{"formula": "amorphous In-Zn oxide (In:Zn = 1:5)", "case": "O atom (neighbours Zn at 1.96 Å (which has 4 O), Zn at 1.98 Å (4 O), Zn at 2.13 Å (4 O), In at 2.17 Å (5 O); 2.84 Å from the defect) at an O vacancy (charge 0; the missing O was bonded to 4 Zn; nearest metals Zn at 1.7 Å, Zn at 1.9 Å, Zn at 2.1 Å, Zn at 2.8 Å and Zn at 2.9 Å)", "xc": "HSE06 ΔSCF on r²SCAN geometries", "remark": "not checked against measurements; a learned potential made the glass; it may ionize in a larger cell", "O 1s core-level binding energy shift relative to the O average in the defect-free film [eV]": 0.17}